According to r²SCAN+rVV10, non-polar orthorhombic (Pbcn) HfO2 with La on 6.25% of the cation sites and Ta on 6.25% of the cation sites (stress-free, one quasi-random Hf28La2Ta2O64 cell) (remark: not checked against measurements) has a shortest edge length of the pseudo-cubic unit cell of 4.961 Å, an intermediate pseudocubic lattice constant of 5.201 Å and a maximum pseudocubic lattice parameter of 5.677 Å.
According to r²SCAN+rVV10, ZrO2 (polar orthorhombic Pca2₁) doped with Ba on 3.12% of the cation sublattice and charge-balanced by vacancies on 1.56% of O sites (in-plane lattice fixed to the polar phase's (001) plane at 0% biaxial strain, most stable orientation of this phase, one Zr31BaO63 special quasirandom structure) (remark: not checked against measurements) has a shortest edge length of the pseudo-cubic unit cell of 5.062 Å, an intermediate pseudocubic lattice constant of 5.110 Å and a maximum pseudocubic lattice parameter of 5.291 Å.
At the r2SCAN meta-GGA level, In+Ta co-substituted Hf0.5Zr0.5O2 with the tetragonal P42/nmc structure (cation-site fractions: 3.12% In, 3.12% Ta) (zero pressure, one Hf15Zr15InTaO64 SQS) (remark: not checked against measurements) shows a shortest edge length of the pseudo-cubic unit cell of 5.076 Å, an intermediate pseudocubic lattice constant of 5.077 Å and a maximum pseudocubic lattice parameter of 5.225 Å.
According to DFT (PBEsol), the tetragonal P42/nmc phase of ZrO2 with Sn on 3.12% of the cation sublattice and charge-uncompensated vacancies on 1.56% of the O sublattice (zero pressure, one Zr31SnO63 SQS) (remark: not checked against measurements) has a shortest edge length of the pseudo-cubic unit cell of 5.073 Å, an intermediate pseudocubic lattice constant of 5.073 Å and a maximum pseudocubic lattice parameter of 5.183 Å.
According to r²SCAN+rVV10, antipolar orthorhombic (Pbca) Hf0.5Zr0.5O2 with Er on 18.8% of the cation sites and compensating vacancies on 4.69% of the O sites (stress-free, one quasi-random Hf13Zr13Er6O61 cell) (remark: not checked against measurements; the antipolar phase is strongly distorted; a more distorted form of the stress-free antipolar phase is lower) has a shortest edge length of the pseudo-cubic unit cell of 5.093 Å, an intermediate pseudocubic lattice constant of 5.139 Å and a maximum pseudocubic lattice parameter of 5.216 Å.
At the r2SCAN meta-GGA level, Pbcn-phase HfO2:W (W on 6.25% of cation sites) with compensating cation vacancies on 3.12% of cation sites (zero pressure, one Hf29W2O64 SQS) (remark: not checked against measurements) shows a shortest edge length of the pseudo-cubic unit cell of 4.903 Å, an intermediate pseudocubic lattice constant of 5.201 Å and a maximum pseudocubic lattice parameter of 5.723 Å.
At the DFT (PBEsol) level, yttrium-doped Hf0.5Zr0.5O2, antipolar orthorhombic phase (Pbca), 6.25% of cation sites doped, 1.56% of oxygen sites vacant as compensation (in-plane lattice fixed to the polar phase's (111) plane at -2% biaxial strain, most stable orientation of this phase, one Hf15Zr15Y2O63 special quasirandom structure) (remark: not checked against measurements) shows a shortest edge length of the pseudo-cubic unit cell of 4.988 Å, an intermediate pseudocubic lattice constant of 5.053 Å and a maximum pseudocubic lattice parameter of 5.206 Å.
According to r2SCAN meta-GGA, tetragonal (P42/nmc) Hf0.5Zr0.5O2 with La on 3.12% of the cation sites, Al on 3.12% of the cation sites and compensating vacancies on 1.56% of the O sites (stress-free, one quasi-random Hf15Zr15LaAlO63 cell) (remark: not checked against measurements; the tetragonal cell is distorted, and is tetragonal only on average) has a shortest edge length of the pseudo-cubic unit cell of 5.101 Å, an intermediate pseudocubic lattice constant of 5.122 Å and a maximum pseudocubic lattice parameter of 5.143 Å.
At the r²SCAN+rVV10 level, titanium-doped tetragonal-phase ZrO2 (P42/nmc), doping level 6.25% of cation sites (in-plane lattice fixed to the polar phase's (001) plane at 0% biaxial strain, most stable orientation of this phase, one Zr30Ti2O64 special quasirandom structure) (remark: not checked against measurements) shows a shortest edge length of the pseudo-cubic unit cell of 5.040 Å, an intermediate pseudocubic lattice constant of 5.074 Å and a maximum pseudocubic lattice parameter of 5.264 Å.
According to DFT-LDA, La,Nb co-doped antipolar orthorhombic Pbca Hf0.5Zr0.5O2 with 12.5% La and 12.5% Nb on the cation sites (zero pressure, one Hf12Zr12La4Nb4O64 SQS) (remark: not checked against measurements) has a shortest edge length of the pseudo-cubic unit cell of 5.035 Å, an intermediate pseudocubic lattice constant of 5.078 Å and a maximum pseudocubic lattice parameter of 5.228 Å.
According to DFT (PBEsol), tetragonal (P42/nmc) ZrO2 with Mg on 3.12% of the cation sites and compensating vacancies on 1.56% of the O sites (stress-free, one quasi-random Zr31MgO63 cell) (remark: not checked against measurements) has a shortest edge length of the pseudo-cubic unit cell of 5.068 Å, an intermediate pseudocubic lattice constant of 5.068 Å and a maximum pseudocubic lattice parameter of 5.163 Å.
At the DFT-LDA level, Gd,Ce-codoped m-ZrO2 (P21/c), 6.25% Gd and 3.12% Ce per cation site, compensating V_O on 1.56% of O sites (zero pressure, one Zr29Gd2CeO63 SQS) (remark: not checked against measurements) shows a shortest edge length of the pseudo-cubic unit cell of 5.116 Å, an intermediate pseudocubic lattice constant of 5.202 Å and a maximum pseudocubic lattice parameter of 5.257 Å.
According to DFT-LDA, monoclinic (P21/c) Hf0.5Zr0.5O2 with Sn on 6.25% of the cation sites (clamped to the polar phase's (001) plane at +2% biaxial strain, in its own lowest orientation, one quasi-random Hf15Zr15Sn2O64 cell) (remark: not checked against measurements) has a shortest edge length of the pseudo-cubic unit cell of 5.088 Å, an intermediate pseudocubic lattice constant of 5.095 Å and a maximum pseudocubic lattice parameter of 5.305 Å.
At the DFT (PBEsol) level, Sc,Ta:ZrO2, orthorhombic Pbcn, 6.25% Sc + 6.25% Ta on cation sites (zero pressure, one Zr28Sc2Ta2O64 SQS) (remark: not checked against measurements) shows a shortest edge length of the pseudo-cubic unit cell of 4.959 Å, an intermediate pseudocubic lattice constant of 5.190 Å and a maximum pseudocubic lattice parameter of 5.676 Å.
At the r2SCAN meta-GGA level, Y,Si-codoped m-HfO2 (P21/c), 6.25% Y and 3.12% Si per cation site, compensating V_O on 1.56% of O sites (zero pressure, one Hf29Y2SiO63 SQS) (remark: not checked against measurements) shows a shortest edge length of the pseudo-cubic unit cell of 5.139 Å, an intermediate pseudocubic lattice constant of 5.177 Å and a maximum pseudocubic lattice parameter of 5.332 Å.
According to DFT-LDA, magnesium-doped ZrO2, antipolar orthorhombic phase (Pbca), 3.12% of cation sites doped, 1.56% of oxygen sites vacant as compensation (in-plane lattice fixed to the polar phase's (111) plane at +2% biaxial strain, most stable orientation of this phase, one Zr31MgO63 special quasirandom structure) (remark: not checked against measurements) has a shortest edge length of the pseudo-cubic unit cell of 5.041 Å, an intermediate pseudocubic lattice constant of 5.074 Å and a maximum pseudocubic lattice parameter of 5.254 Å.
According to r2SCAN meta-GGA, lanthanum-doped HfO2, antipolar orthorhombic phase (Pbca), 6.25% of cation sites doped, 1.56% of oxygen sites vacant as compensation (zero pressure, one Hf30La2O63 SQS) (remark: not checked against measurements) has a shortest edge length of the pseudo-cubic unit cell of 5.036 Å, an intermediate pseudocubic lattice constant of 5.109 Å and a maximum pseudocubic lattice parameter of 5.261 Å.
According to DFT (PBEsol), P42/nmc tetragonal HfO2, Y on 12.5% of cation sites, compensating O vacancies on 3.12% of O sites (in-plane lattice fixed to the polar phase's (111) plane at 0% biaxial strain, most stable orientation of this phase, one Hf28Y4O62 special quasirandom structure) (remark: not checked against measurements; the tetragonal cell is distorted, and is tetragonal only on average) has a shortest edge length of the pseudo-cubic unit cell of 5.110 Å, an intermediate pseudocubic lattice constant of 5.115 Å and a maximum pseudocubic lattice parameter of 5.117 Å.
According to r2SCAN meta-GGA, Ce:HfO2 in the non-polar Pbcn phase, 6.25% Ce on cation sites (in-plane lattice fixed to the polar phase's (001) plane at -2% biaxial strain, most stable orientation of this phase, one Hf30Ce2O64 special quasirandom structure) (remark: not checked against measurements) has a shortest edge length of the pseudo-cubic unit cell of 4.957 Å, an intermediate pseudocubic lattice constant of 5.163 Å and a maximum pseudocubic lattice parameter of 5.755 Å.
At the r2SCAN meta-GGA level, ZrO2 + 6.25 at.% Si (cation basis), orthorhombic Pbca, antipolar (in-plane lattice fixed to the polar phase's (111) plane at +1% biaxial strain, most stable orientation of this phase, one Zr30Si2O64 special quasirandom structure) (remark: not checked against measurements) shows a shortest edge length of the pseudo-cubic unit cell of 5.076 Å, an intermediate pseudocubic lattice constant of 5.109 Å and a maximum pseudocubic lattice parameter of 5.266 Å.
According to r2SCAN meta-GGA, P42/nmc tetragonal HfO2, Al on 6.25% of cation sites, compensating O vacancies on 1.56% of O sites (in-plane lattice fixed to the polar phase's (001) plane at +2% biaxial strain, most stable orientation of this phase, one Hf30Al2O63 special quasirandom structure) (remark: not checked against measurements; the tetragonal cell is distorted, and is tetragonal only on average) has a shortest edge length of the pseudo-cubic unit cell of 5.011 Å, an intermediate pseudocubic lattice constant of 5.111 Å and a maximum pseudocubic lattice parameter of 5.349 Å.
At the r2SCAN meta-GGA level, tetragonal (P42/nmc) ZrO2 with Y on 6.25% of the cation sites, compensating vacancies on 1.56% of the O sites and uncompensated vacancies on 1.56% of the O sites (stress-free, one quasi-random Zr30Y2O62 cell) (remark: not checked against measurements) shows a shortest edge length of the pseudo-cubic unit cell of 5.105 Å, an intermediate pseudocubic lattice constant of 5.114 Å and a maximum pseudocubic lattice parameter of 5.200 Å.
At the DFT (PBEsol) level, HfO2 in the centrosymmetric, antipolar orthorhombic Pbca structure (polar-phase (111) in-plane lattice, ε_∥ = +2%, this phase in its lowest-energy epitaxial orientation) (remark: not checked against measurements) shows a shortest edge length of the pseudo-cubic unit cell of 5.045 Å, an intermediate pseudocubic lattice constant of 5.082 Å and a maximum pseudocubic lattice parameter of 5.264 Å.
At the DFT-LDA level, monoclinic (P21/c) HfO2 with Lu on 12.5% of the cation sites and compensating vacancies on 3.12% of the O sites (stress-free, one quasi-random Hf28Lu4O62 cell) (remark: not checked against measurements) shows a shortest edge length of the pseudo-cubic unit cell of 5.100 Å, an intermediate pseudocubic lattice constant of 5.140 Å and a maximum pseudocubic lattice parameter of 5.251 Å.